| Formula | Case | Method | Remark | Result |
|---|---|---|---|---|
| OH⁻-induced Si–Si cleavage of SiH(SiH₃)₂-SiH₃ in water (cluster model for Si) | 1 M etchant, 4 more waters treated explicitly, associative channel | PBE0-D3(BJ)/SMD//B3LYP-D4 | this method missed its lab check | overall free-energy barrier ΔG‡ (25 °C, largest climb from the reactants or any earlier minimum) 63.6 kJ/mol; common logarithm of the transition-state theory (TST) rate per bond per second in 1 molar etchant at 25 °C 1.7 |
| acid hydrolysis of the In–O bond in the In₂O₃ cluster model InF₂(H₂O)-OIn(OH)₂(H₂O) by aqueous H₃O⁺ | 3 extra explicit H2O, [etchant] = 1 M, hydrolysis pathway | r2SCAN-D4/SMD//B3LYP-D4 | this method missed its lab check; the metal has fewer neighbors than in many solids, so may react far more easily than its film; the metal may hold too few waters; ωB97M-V's barriers on metals are below measured ones; forms with a further bridge, which can be much lower, were left out | overall free-energy barrier ΔG‡ (25 °C, largest climb from the reactants or any earlier minimum) 46.6 kJ/mol |
| the aqueous cleavage of the Sn-O bond of Sn(OH)F2-OSn(OH)3 (a cluster model of SnO2) by F⁻ | 3 further explicit waters, etchant at 1 mol/L, an alternative to the lowest path found, a path on which the metal first binds the new group | r2SCAN-D4/SMD//B3LYP-D4 | this method missed its lab check; the metal has fewer neighbors than in many solids, so may react far more easily than its film; the metal may hold too few waters; ωB97M-V's barriers on metals are below measured ones; forms with a further bridge, which can be much lower, were left out | overall free-energy barrier ΔG‡ (25 °C, largest climb from the reactants or any earlier minimum) 71.0 kJ/mol |
| breaking of the silicon–silicon bond in SiF₃-Si(SiH₃)(GeH₃)₂ (a molecular model of SiGe) by the OH⁻ ion in water | 1 M etchant, 3 more waters treated explicitly, associative channel | LC-ωPBE-D3(BJ)/SMD//B3LYP-D4 | this method missed its lab check | overall free-energy barrier ΔG‡ (25 °C, largest climb from the reactants or any earlier minimum) 65.5 kJ/mol; common logarithm of the transition-state theory (TST) rate per bond per second in 1 molar etchant at 25 °C 1.3 |
| oxidation of the Si-Ge linkage of the cluster SiH₂(OH)-GeH₃, modelling SiGe, by aqueous CH₃COOOH in the presence of HF | cluster + 3 explicit waters, 1 mol dm⁻³ etchant as a preassociated complex, competing non-lowest path, multistep oxidation | PBE0-D3(BJ)/SMD//B3LYP-D4 | this method missed its lab check; ωB97M-V's barriers for Ge and SiGe are far above those from measured etch rates | overall free-energy barrier ΔG‡ (25 °C, largest climb from the reactants or any earlier minimum) 80.3 kJ/mol |
| aqueous reaction Si(NHSiH₃)₂(NH₂)-NHSiH₃ + F⁻ + NH₄⁺ (Si–N cleavage, silicon nitride cluster model) | associative reaction path, 1 M etchant as a preformed complex, 3 added explicit waters | r2SCAN-D4/SMD//B3LYP-D4 | this method missed its lab check; probably overstates the barrier, as another protonated group would leave first; ωB97M-V's Si-N barriers are far below those from measured etch rates | overall free-energy barrier ΔG‡ (25 °C, largest climb from the reactants or any earlier minimum) 47.8 kJ/mol; decadic logarithm of the Eyring–Polanyi rate per bond in s⁻¹ at 25 °C with the pre-formed etchant complex at 1 mol dm⁻³ 4.4 |
| oxidation of the Si–Si bond in the silicon cluster model Si(SiH₃)(OH)₂-SiH₃ by ClO⁻ in aqueous solution | single-step oxidation in 1 M etchant, 3 extra water molecules treated explicitly | PBE0-D3(BJ)/SMD//B3LYP-D4 | this method missed its lab check; only the oxidant's O transfer was searched, and its Cl transfer may be much faster | overall free-energy barrier ΔG‡ (25 °C, largest climb from the reactants or any earlier minimum) 45.9 kJ/mol; common logarithm of the transition-state theory (TST) rate per bond per second in 1 molar etchant at 25 °C 4.7 |
| wet-etch step in which H₃PO₄ in water breaks the Ge-O bond of Ge(OH)₃-OSiH₃ (cluster model of the oxide formed on SiGe) | 1 M etchant, 6 more waters treated explicitly, associative channel | PBE0-D3(BJ)/SMD//B3LYP-D4 | this method missed its lab check | overall free-energy barrier ΔG‡ (25 °C, largest climb from the reactants or any earlier minimum) 50.1 kJ/mol; common logarithm of the transition-state theory (TST) rate per bond per second in 1 molar etchant at 25 °C 4.0 |
| HF₂⁻-mediated scission of the Sn–O bond of Sn(OH)₃–OIn(OH)₂(H₂O) in water (cluster model for In/Ga/Zn/Sn oxides like IGZO and ITO) | 3 extra explicit H2O, [etchant] = 1 M, incoming ligand coordinates to the metal first | PBE0-D3(BJ)/SMD//B3LYP-D4 | this method missed its lab check; the metal has fewer neighbors than in many solids, so may react far more easily than its film; the metal may hold too few waters; ωB97M-V's barriers on metals are below measured ones; forms with a further bridge, which can be much lower, were left out | overall free-energy barrier ΔG‡ (25 °C, largest climb from the reactants or any earlier minimum) 58.7 kJ/mol; common logarithm of the transition-state theory (TST) rate per bond per second in 1 molar etchant at 25 °C 2.5 |
| Si–O bond cleavage in SiF₃-OHf(OH)₃ (hafnium silicate cluster model) by OH⁻ in aqueous solution | 1 M etchant, 3 more waters treated explicitly, associative channel | PBE0-D3(BJ)/SMD//B3LYP-D4 | this method missed its lab check; the metal has fewer neighbors than in many solids, so may react far more easily than its film; the metal may hold too few waters; forms with a further bridge, which can be much lower, were left out | overall free-energy barrier ΔG‡ (25 °C, largest climb from the reactants or any earlier minimum) 46.4 kJ/mol; common logarithm of the transition-state theory (TST) rate per bond per second in 1 molar etchant at 25 °C 4.7 |
| the aqueous cleavage of the Si-Si bond of SiH(SiH3)F-SiH3 (a cluster model of silicon) by NH2O⁻ | 3 further explicit waters, etchant at 1 mol/L, an alternative to the lowest path found, associative path | PBE0-D3(BJ)/SMD//B3LYP-D4 | this method missed its lab check; rough, as a constrained structure stands in for a saddle | overall free-energy barrier ΔG‡ (25 °C, largest climb from the reactants or any earlier minimum) 65.4 kJ/mol |
| wet-etch step in which aqueous H₃PO₄ and H₃O⁺ together break the Si-O bond of the SiGe oxide model Si(OH)₃-OGe(OH)₃ | associative reaction path, 1 M etchant as a preformed complex, 3 added explicit waters | r2SCAN-D4/SMD//B3LYP-D4 | this method missed its lab check | overall free-energy barrier ΔG‡ (25 °C, largest climb from the reactants or any earlier minimum) 56.2 kJ/mol; decadic logarithm of the Eyring–Polanyi rate per bond in s⁻¹ at 25 °C with the pre-formed etchant complex at 1 mol dm⁻³ 3.0 |
| HO₂⁻-mediated oxidation of the Si-Si bond of SiF₃-Si(GeH₃)₃ (cluster model for SiGe) in water | 3 further explicit waters, etchant at 1 mol/L, a second alternative to the lowest path found, multistep oxidation | r2SCAN-D4/SMD//B3LYP-D4 | this method missed its lab check; rough, as a constrained structure stands in for a saddle | overall free-energy barrier ΔG‡ (25 °C, largest climb from the reactants or any earlier minimum) 29.5 kJ/mol |
| aqueous cleavage of the Si-N bond of Si(OPO(OH)2)(OH)2-NHSiH3 (a cluster model of nitride in phosphoric acid) by HF with H3PO4 | associative alternative to the most favorable pathway found, 1 M etchant as a preformed complex, 3 added explicit waters | ωB97M-V/SMD//B3LYP-D4 | this method missed its lab check; ωB97M-V's Si-N barriers are far below those from measured etch rates | overall free-energy barrier ΔG‡ (25 °C, largest climb from the reactants or any earlier minimum) 31.3 kJ/mol |
| reaction of Sn(OH)₃-OSn(OH)₂CH₃ with OH⁻ in water breaking the Sn-O bond (cluster model of a tin-oxo resist) | 3 extra explicit H2O, [etchant] = 1 M, hydrolysis pathway | LC-ωPBE-D3(BJ)/SMD//B3LYP-D4 | this method missed its lab check; the metal has fewer neighbors than in many solids, so may react far more easily than its film; the metal may hold too few waters; ωB97M-V's barriers on metals are below measured ones; forms with a further bridge, which can be much lower, were left out | overall free-energy barrier ΔG‡ (25 °C, largest climb from the reactants or any earlier minimum) 36.1 kJ/mol; common logarithm of the transition-state theory (TST) rate per bond per second in 1 molar etchant at 25 °C 6.5 |
| breaking of the silicon–silicon bond in Si(OH)₃-Si(SiH₃)(GeH₃)₂ (a molecular model of SiGe) by the HF₂⁻ ion in water | 1 M etchant, 3 more waters treated explicitly, associative channel | r2SCAN-D4/SMD//B3LYP-D4 | this method missed its lab check | overall free-energy barrier ΔG‡ (25 °C, largest climb from the reactants or any earlier minimum) 52.2 kJ/mol; common logarithm of the transition-state theory (TST) rate per bond per second in 1 molar etchant at 25 °C 3.6 |
| the aqueous cleavage of the Si-N bond of SiF2-NH in the ring SiF2NH(SiH2NH)3 (a cluster model of silicon nitride) by water | 3 further explicit waters, in pure water, associative path | r2SCAN-D4/SMD//B3LYP-D4 | this method missed its lab check; ωB97M-V's Si-N barriers are far below those from measured etch rates | overall free-energy barrier ΔG‡ (25 °C, largest climb from the reactants or any earlier minimum) 37.5 kJ/mol; log10(k_Eyring/s⁻¹) per bond at 25 °C in pure water 6.2 |
| Si-Si bond oxidation by H₂O₂ in water (silicon cluster model Si(OH)₃-SiH(SiH₃)₂) | extra explicit H2O: 3, etchant: 1 mol/L, path: alternative to lowest found, mechanism: multistep oxidation | PBE0-D3(BJ)/SMD//B3LYP-D4 | this method missed its lab check | overall free-energy barrier ΔG‡ (25 °C, largest climb from the reactants or any earlier minimum) 92.4 kJ/mol |
| Si–Si bond cleavage in the silicon cluster model SiHF₂-SiH₃ by HF and H₃O⁺ in aqueous solution | associative reaction path, 1 M etchant as a preformed complex, 3 added explicit waters | PBE0-D3(BJ)/SMD//B3LYP-D4 | this method missed its lab check | overall free-energy barrier ΔG‡ (25 °C, largest climb from the reactants or any earlier minimum) 115.4 kJ/mol; decadic logarithm of the Eyring–Polanyi rate per bond in s⁻¹ at 25 °C with the pre-formed etchant complex at 1 mol dm⁻³ -7.4 |
| Si–O bond-breaking reaction of water with Si(OSiH₃)₃-OH (a cluster mimicking SiO₂) promoted by aqueous ethane-1,2-diamine | 1 M etchant, 3 more waters treated explicitly, associative channel | r2SCAN-D4/SMD//B3LYP-D4 | this method missed its lab check | overall free-energy barrier ΔG‡ (25 °C, largest climb from the reactants or any earlier minimum) 54.4 kJ/mol; common logarithm of the transition-state theory (TST) rate per bond per second in 1 molar etchant at 25 °C 3.3 |
| wet-chemical oxidation of the In-As bond in InAs (In(OH)₂(H₂O)-AsH₂ cluster) by aqueous H₂O₂ containing H₃O⁺ | cluster + 3 explicit waters, 1 mol dm⁻³ etchant as a preassociated complex, competing non-lowest path, multistep oxidation | LC-ωPBE-D3(BJ)/SMD//B3LYP-D4 | this method missed its lab check; the vibrations don't confirm a saddle; the metal has fewer neighbors than in many solids, so may react far more easily than its film; the metal may hold too few waters; ωB97M-V's barriers on metals are below measured ones | overall free-energy barrier ΔG‡ (25 °C, largest climb from the reactants or any earlier minimum) 124.2 kJ/mol |
| HF-assisted Si(NHSiH₃)₃-NH₂ + H2O reaction (aqueous Si–N cleavage, silicon nitride cluster model) | 1 M etchant, 3 more waters treated explicitly, associative channel | r2SCAN-D4/SMD//B3LYP-D4 | this method missed its lab check; another of the molecules may react from a side branch more easily; ωB97M-V's Si-N barriers are far below those from measured etch rates | overall free-energy barrier ΔG‡ (25 °C, largest climb from the reactants or any earlier minimum) 45.4 kJ/mol; common logarithm of the transition-state theory (TST) rate per bond per second in 1 molar etchant at 25 °C 4.8 |
| aqueous Zr-O scission with HF₂⁻ as the etching species (Zr(OH)₂F-OZr(OH)₃ cluster for ZrO₂) | 3 additional explicit water molecules, 1 M etchant, alternative to the lowest pathway found, incoming group binds to the metal first | PBE0-D3(BJ)/SMD//B3LYP-D4 | this method missed its lab check; the metal has fewer neighbors than in many solids, so may react far more easily than its film; the metal may hold too few waters; ωB97M-V's barriers on metals are below measured ones; forms with a further bridge, which can be much lower, were left out | overall free-energy barrier ΔG‡ (25 °C, largest climb from the reactants or any earlier minimum) 51.3 kJ/mol |
| cleavage of the Si–C bond in Si(OH)₃-CH₃, a molecular model of low-k organosilicate glass, by aqueous HF | 4 further explicit waters, etchant at 1 mol/L, a second alternative to the lowest path found, dissociative path | PBE0-D3(BJ)/SMD//B3LYP-D4 | this method missed its lab check; rough, as a constrained structure stands in for a saddle | overall free-energy barrier ΔG‡ (25 °C, largest climb from the reactants or any earlier minimum) 173.7 kJ/mol |
| aqueous cleavage of the Si-O bond of Si(OH)2-O in the ring Si(OH)2O(SiH2O)3 (a cluster model of SiO2) by HF with HCl | associative alternative to the most favorable pathway found, 1 M etchant as a preformed complex, 3 added explicit waters | PBE0-D3(BJ)/SMD//B3LYP-D4 | this method missed its lab check | overall free-energy barrier ΔG‡ (25 °C, largest climb from the reactants or any earlier minimum) 62.6 kJ/mol |
| aqueous cleavage of the Si-Si bond of SiF₃-SiH₂PH₂ (a cluster model of phosphorus-doped silicon) by OH⁻ | 1 M etchant, 3 more waters treated explicitly, associative channel | ωB97M-V/SMD//B3LYP-D4 | this method missed its lab check | overall free-energy barrier ΔG‡ (25 °C, largest climb from the reactants or any earlier minimum) 68.5 kJ/mol; common logarithm of the transition-state theory (TST) rate per bond per second in 1 molar etchant at 25 °C 0.8 |